{"compound": "amorphous phase of In-Ga-Zn-O with 1:1:4 cation stoichiometry", "system": "O atom (bonded to 1 Ga and 3 Zn; 3.25 Å from the defect) at an O vacancy holding one H (charge +1; as H on metal; the missing O was bonded to 1 In, 1 Ga and 2 Zn; nearest metals Ga at 1.9 Å, Zn at 2.0 Å, In at 2.5 Å, Zn at 2.6 Å and Zn at 3.3 Å)", "method": "DFT (r2SCAN)", "remark": "such values missed their lab check; a learned potential made the glass", "¹⁷O quadrupole coupling C_Q (eQV_zz/h) [MHz]": 2.26, "quadrupolar asymmetry": 0.71}
{"compound": "clean Si0.75Ge0.25(001)-(2×1)", "system": "reaction PH3(g) → PH2* + H* (dissociative adsorption) at the two atoms of one dimer (bare Si and bare Si), slab model with a 2.41 nm² lateral cell", "method": "transition-state theory on HSE06-D3(BJ)//r²SCAN+rVV10", "remark": "r2SCAN+rVV10 missed its lab check on barriers; one random arrangement of the alloy", "common logarithm of the barrier-crossing frequency per free site, in s⁻¹, from the gas at 1 Torr and 1000 °C": 4.5, "log10[k(400 °C)/s⁻¹], starting from the adsorbed state": 6.0, "log10[k(600 °C)/s⁻¹], starting from the adsorbed state": 7.5, "log10[k(800 °C)/s⁻¹], starting from the adsorbed state": 8.5, "log10[k(1000 °C)/s⁻¹], starting from the adsorbed state": 9.1}
{"compound": "Ru(CO) adsorbed on Ru(0001) precovered with 9.8 CO per nm²", "system": "1.02 nm² cell", "method": "optB88-vdW//rev-vdW-DF2", "remark": "the same calculation in rev-vdW-DF2 missed its lab check on clean surfaces; an adsorbed state may be short-lived", "E_form using solid Ru and CH4, H2O and H2 gases as references [eV]": 3.11, "adsorption energy relative to that on the clean surface (positive = destabilized) [eV]": 0.99}
{"compound": "pseudomorphic niobium on iridium (110)", "method": "DFT (PBEsol)", "remark": "the same calculation in r2SCAN+rVV10 missed its lab check on wetting", "differential formation energy per atom of monolayer 1, unstrained bulk metal reference (wetting if negative) [eV]": -1.10, "per-atom energy of added monolayer 2 with the unstrained bulk metal as zero [eV]": 0.31, "per-atom energy of added monolayer 3 with the unstrained bulk metal as zero [eV]": 0.16, "change in surface energy on adding the first monolayer, relative to the bulk metal [J m-2]": -1.71, "E_buried − E_overlayer per film atom, for the first monolayer under the top substrate layer [eV]": -0.39}
{"compound": "La on Zr's site in a stack of amorphous ZrO2 between TiN(001) electrodes with 5.2 more O per nm²", "system": "in the a-ZrO2 dielectric, 8.9 Å from the terminating plane of the electrode at interface 1, first shell of 6 O, density per area 8.6×10¹³ cm⁻²", "method": "hybrid DFT (HSE06)", "remark": "one site in one model", "defect charge state q at the Fermi level of the electrode [e]": -1, "Bader electron transfer from the defect to the electrode": -0.37, "distance from the La atom to its nearest bonded neighbour, O [Å]": 2.28, "q_B(La), the net Bader charge [e]": 2.21}
{"compound": "CH4/RuSi(110) (CsCl-type, Ru/Si-terminated)", "method": "optB88-vdW//rev-vdW-DF2", "remark": "the same calculation in rev-vdW-DF2 missed its lab check", "surface binding energy of the adsorbate, E_b (negative if bound) [eV]": -0.16}
{"compound": "gas-phase dissociative electron attachment e⁻ + Hf(NMe2)3 → Hf(NMe2)2⁻ + NMe2", "method": "ωB97M-V//ωB97X-D3(BJ)", "remark": "not checked against measurements", "thermochemical threshold at 0 K [eV]": 3.72}
{"compound": "Rh2 Si1", "space_group": "Pnma", "system": "(111) surface, outer planes as cut: Si/Si/Rh/Rh at depths of 0.0/0.2/0.3/0.5 Å, axes: 5.5 × 3.9 × 7.4 Å", "method": "RPBE//rev-vdW-DF2", "remark": "not checked against measurements", "surface energy (at mid-range chemical potentials) [J m-2]": 1.85}
{"compound": "hydroxylated β-Ga2O3(010) at a terminal OH coverage of 5.8 nm⁻² and a bridging OH coverage of 5.8 nm⁻²", "system": "C atom (in C3H9Si; bonded to 3 H and Si; one of 3 alike) of the adsorbed product of the step O-H* + SiMe3(NMe2) → O-SiMe3* + HNMe2, areal coverage of 0.73 per square nanometer", "method": "HSE06 ΔSCF on r²SCAN+rVV10 geometries", "remark": "its lab check passed, but had no case like this; the product may have lower forms", "C 1s binding energy (referenced to the vacuum level of the adsorbate-free surface, calibrated to one measured line) [eV]": 288.91}
{"compound": "hexagonal lanthanum oxide", "space_group": "P-3m1", "system": "(V(O)–V(O)) defect complex, charge -3, spin 3/2, on the O site with 4 La at a mean 2.39 Å and the O site with 4 La at a mean 2.39 Å, about C2h symmetry, nucleus: O with 4 La at 2.34 to 2.44 Å, 4.65 Å from the atom with the most spin, mean of 4 alike", "method": "hybrid DFT (HSE06)", "remark": "the ground state is unsure", "¹⁷O hyperfine coupling (A_xx + A_yy + A_zz)/3 [MHz]": -0.52, "anisotropic ¹⁷O hyperfine coupling constant b (A∥ = a + 2b) [MHz]": -0.46, "Voronoi atomic spin population ρ [electrons]": 0.031, "p-projected spin magnetization within the atom's PAW sphere [electrons]": 0.004}
{"compound": "gas-phase dissociation SiH3(iPr) → SiH2(iPr) + H", "method": "PBE0-D3(BJ)//ωB97X-D3(BJ)", "remark": "not checked against measurements", "0 K bond dissociation energy [eV]": 3.72}
{"compound": "a-GaZnO (Ga:Zn = 1:1)", "system": "O atom (bonded to 3 Ga; 3.05 Å from the defect) at an O vacancy holding one H (charge -1; as H on metal; the missing O was bonded to 2 Ga and 1 Zn; nearest metals Ga at 1.9 Å, Zn at 1.9 Å, Ga at 2.4 Å, Zn at 3.2 Å and Ga at 3.3 Å)", "method": "HSE06 on r²SCAN geometries", "remark": "such values missed their lab check; a learned potential made the glass; metals trap two of the electrons, and in HSE06 such forms are almost never as stable as charge +1", "¹⁷O quadrupole coupling C_Q (eQV_zz/h) [MHz]": 6.41}
{"compound": "fcc Cu Σ13 (320)[001] symmetric tilt grain boundary containing Al", "system": "segregation site: most open Cu, boundary area per solute atom = 0.69 nm²", "method": "DFT (r2SCAN)", "remark": "this method missed its lab check", "impurity segregation energy with respect to the substitutional position in bulk Cu (negative = attractive) [eV]": -0.21}
{"compound": "O vacancy near the interface of monoclinic HfO2(001) on amorphous SiO2", "system": "5.9 Å into the monoclinic HfO2 from interface 1, at a site bonded to 3 Hf, Fermi level at the VBM of monoclinic HfO2, against O2 molecules", "method": "DFT (r2SCAN)", "remark": "one site in one model; not checked against measurements", "formation energy for a defect charge of +2 [eV]": 0.74, "formation energy for a defect charge of +1 [eV]": 3.54, "formation energy for a defect charge of 0 [eV]": 6.87, "formation energy for a defect charge of -1 [eV]": 11.44, "formation energy for a defect charge of -2 [eV]": 16.17}
{"compound": "vapor-phase conversion of CuI and BH3 into CuH and BH2I by exchange of ligands", "method": "ωB97X-D3(BJ)", "new Cu–H bond length in the first product [Å]": 1.49, "Cu–H Mayer bond order in the first product (new bond)": 1.02, "Hirshfeld charge of Cu in the first product [e]": 0.20, "length of the new boron–iodine bond in the second reaction product [Å]": 2.10, "MBO of the newly formed B–I bond in product 2": 1.36, "net charge on B in the second product from Hirshfeld population analysis [e]": 0.12}
{"compound": "gas-phase reaction In(iBu)3 → InH(iBu)2 + Me2C=CH2", "method": "transition-state theory on r²SCAN-D4//PBE0-D3(BJ)", "remark": "not checked against measurements", "lg(k∞/s⁻¹) at T = 200 °C": 0.3, "lg(k∞/s⁻¹) at T = 300 °C": 2.5, "lg(k∞/s⁻¹) at T = 400 °C": 4.0}
{"compound": "amorphous InGaZnO4 of low density (5.53 g/cm³)", "system": "In atom (neighbours O at 2.03, 2.15, 2.15 and 2.31 Å; H at 1.81 Å; nearest metal Zn at 3.16 Å; 1.81 Å from the defect) at an O vacancy holding two H (charge 0; as two H on metals; the missing O was bonded to 2 In and 2 Zn; nearest metals In at 2.0 Å, Zn at 2.2 Å, In at 2.3 Å, Zn at 2.5 Å and Zn at 3.5 Å)", "method": "LAK on r²SCAN geometries", "remark": "such values missed their lab check, which had only other elements; a learned potential made the glass", "¹¹⁵In nuclear quadrupole coupling constant (C_Q) [MHz]": -231, "quadrupolar asymmetry": 0.69}
{"compound": "Co–Tl pair (neutral atoms, isolated)", "system": "lowest-energy state found, μ > 0 for Tl(δ+) polarity", "method": "scalar-relativistic r²SCAN", "electric dipole moment μ(r = 0.35 Å) [D]": -3.75, "electric dipole moment μ(r = 0.4 Å) [D]": -1.59, "electric dipole moment μ(r = 0.45 Å) [D]": 1.22, "electric dipole moment μ(r = 0.5 Å) [D]": 2.54, "electric dipole moment μ(r = 0.6 Å) [D]": 3.35, "electric dipole moment μ(r = 0.7 Å) [D]": 3.72}
{"compound": "hydroxylated monoclinic ZrO2(-111), with 4.5 bridging OH per nm²", "system": "tricarbonyl(trimethylenemethane)ruthenium adsorbed on a full inhibitor layer of aniline (bound by aniline + OH* → C6H6N* + H2O; 2.3 per nm²), less one molecule per cell,, 1.33 nm² cell", "method": "rev-vdW-DF2//r²SCAN+rVV10", "remark": "not checked against measurements", "molecular ΔE_ads (negative for binding) [eV]": -0.80}
{"compound": "gas-phase reaction Rh(MeCp)(chd) → Rh(MeCp) + chd", "system": "chd: 1,3-cyclohexadiene", "method": "ωB97M(2)//PBE0-D3(BJ)", "remark": "not checked against measurements", "molar reaction enthalpy at 298 K [kJ mol⁻¹]": 377.6}
{"compound": "a free-standing (101) film of 5 cation layers cut from tetragonal (P42/nmc) Hf0.5Zr0.5O2", "system": "indexed on a 3.6 × 3.6 × 5.2 Å cell, Hf and Zr in alternate planes, with 5 H2O taken up on each face per 45 Å² cell", "method": "PBEsol on r²SCAN+rVV10 geometries", "remark": "not checked against measurements", "E − E_ref (ref.: bulk monoclinic P21/c with isolated H2O at 0 K) [meV per cation]": -66.1, "parent-crystal ΔE vs. bulk monoclinic (P21/c) [meV per cation]": 106.6}
{"compound": "[TaO(C4H5O4)(OH)2(H2O)2] species in an aqueous medium", "system": "distorted octahedral, singlet, ligand bound by 1 carboxyl O, protonated at carboxyl O; ligand, in any protonation state: succinate", "method": "ωB97M-V/SMD//B3LYP-D4 with no outer waters", "intrinsic atomic orbital partial charge on tantalum [e]": 1.90, "intrinsic atomic orbital charge on the succinate ligand [e]": -0.48, "average net charge per OH⁻ ligand from IAO population analysis [e]": -0.42, "IAO partial charge on the oxo oxygen [e]": -0.78, "mean net charge per inner-sphere water molecule in the intrinsic atomic orbital basis [e]": 0.11, "net atomic charge of the most positive H from IAO population analysis [e]": 0.437}
{"compound": "bare Mo(110)", "system": "reaction EtSH → C2H5S* + H* (by C-H scission; EtSH = ethanethiol), 1.12 nm² cell", "method": "r²SCAN+rVV10", "remark": "not checked against measurements", "energy of the adsorbed products relative to the separated reactants [eV]": -2.21}
{"compound": "zinc-blende InP", "space_group": "F-43m", "system": "Au on In's site, net spin 2 μB at charge 0 and 1 μB at charge -1", "method": "HISS", "remark": "the spin is unsure", "offset ΔQ of the potential energy curve minima for charge states 0 and -1 [amu^½ Å]": 2.99, "largest single-atom relaxation between charge states 0 and -1 [Å]": 0.13}
{"compound": "amorphous Ta2O5 with 4.7 OH per nm²", "system": "reaction O-H* + MoO2Cl2 → O-MoO2Cl* + HCl, 1.27 nm² cell, gas at 10 Pa", "method": "transition-state theory on rev-vdW-DF2//r²SCAN+rVV10", "remark": "this method missed its lab check on sticking probabilities; a higher saddle may lie on the way; a lower path may exist; a proton moves first, over the path's highest saddle; one patch of a glass that a learned potential made; other bonds change too; the slab has a lower form; with estimated vibrations", "log10(k_rev/s⁻¹) at 250 °C": 12.3, "log10 of the reaction probability at 250 °C": 0.0}
{"compound": "gas-phase reaction AlH2Cl → AlH + HCl", "method": "transition-state theory on CCSD(T)//PBE0-D3(BJ)", "remark": "not checked against measurements", "lg(k∞/s⁻¹) at T = 200 °C": -19.6, "lg(k∞/s⁻¹) at T = 300 °C": -13.8, "lg(k∞/s⁻¹) at T = 400 °C": -9.6}
{"compound": "MoSi2", "space_group": "I4/mmm", "system": "off-center H on Mo's site", "method": "RPBE", "remark": "not checked against measurements", "formation energy above that of the most favorable H site, at the Mo-rich extreme where the formation energy of a native defect falls to zero [eV]": 5.71, "formation energy above that of the most favorable H site, at the Si-rich extreme where the formation energy of a native defect falls to zero [eV]": 0.00, "E_f − E_f,min for H sites at mid-range chemical potentials [eV]": 2.11}
{"compound": "amorphous phase of In-Ga-Zn-O with 4:1:1 cation stoichiometry", "system": "O atom (bonded to 2 In and 1 Zn; 3.93 Å from the defect) at an O vacancy holding one H (charge -1; as H on metal; the missing O was bonded to 1 In and 2 Ga; nearest metals Zn at 1.7 Å, In at 1.8 Å, In at 2.3 Å, In at 2.4 Å and Ga at 3.5 Å)", "method": "DFT (r2SCAN)", "remark": "such values missed their lab check; a learned potential made the glass; metals trap two of the electrons, and in HSE06 such forms are almost never as stable as charge +1", "¹⁷O quadrupole coupling C_Q (eQV_zz/h) [MHz]": 5.04, "quadrupolar asymmetry": 0.22}
{"compound": "reactant complex of the gas-phase reaction Si(CH3)2(N(CH3)2)2 + cyclo[NHSiH2NHSiH2] → Si(CH3)2(N(CH3)2)(NHSiH2NHSiH2N(CH3)2)", "system": "singlet; second reactant: a molecular model of a silazane ring of two Si; surface modeled: silicon nitride", "method": "ωB97X-D3(BJ)", "Si-N distance (shorter bond that the reaction breaks) [Å]": 1.74, "Si-N Mayer bond order (shorter bond that the reaction breaks)": 1.02, "Si-N distance (longer bond that the reaction breaks) [Å]": 1.78, "Si-N Mayer bond order (longer bond that the reaction breaks)": 0.89, "Si–N distance for the shorter bond formed in the reaction [Å]": 2.50, "Mayer bond order (MBO) of the shorter Si–N bond made in the reaction": 0.20}
{"compound": "Si (silicon)", "system": "(C(i)–H(i)) defect complex, spin-1/2 center with charge 0 and roughly C1 symmetry", "method": "r²SCAN on HSE06 geometries", "total spin population on the C atoms [electrons]": 0.02, "total spin population on the H atoms [electrons]": 0.00, "total spin population on the Si atoms [electrons]": 0.98}
{"compound": "the reaction SiF2CH3* → SiFCH3* + F* on Si-terminated Mo3Si(110)", "method": "optB88-vdW//rev-vdW-DF2", "remark": "not checked against measurements", "Δ_rE for separately adsorbed species [eV]": 0.21}
{"compound": "graphite(0001)", "system": "one impact of a neutral 14 eV Ar atom, incident at 45° from the normal, on a line that passes 2.00 Å from C at the top and 1.01 Å from C at the top, slab at 0 K, depths below the host's highest atom, negative above it", "method": "r²SCAN molecular dynamics", "remark": "one trajectory, not a mean", "E_kin of the projectile at 45.6 fs [eV]": 5.87, "E_kin of the projectile at 57.7 fs [eV]": 6.14, "E_kin of the projectile at 69.6 fs [eV]": 6.21, "E_kin of the projectile at 81.5 fs [eV]": 6.31, "E_kin of the projectile at 93.2 fs [eV]": 6.33, "E_kin of the projectile at 105 fs [eV]": 6.33}